NiAl in Pm-3m, no. 221, dissolved Li, chemical potentials bounded by the elemental phases or spontaneous vacancy formation, competing compounds not considered | optB86b-vdW on r2SCAN geometries (remark: the same calculation in r2SCAN missed its lab check; this route is in doubt) | equilibrium activation energy for diffusion by the Ni vacancy mechanism, relative to its most stable site (Ni-rich limit) 4.86 eV | equilibrium Ea for Al-vacancy-assisted diffusion from the ground-state site, Ni-rich 2.71 eV | equilibrium Ea for Ni-vacancy-assisted diffusion from the ground-state site, Al-rich 2.50 eV | equilibrium activation energy for diffusion by the Al vacancy mechanism, relative to its most stable site (Al-rich limit) 4.61 eV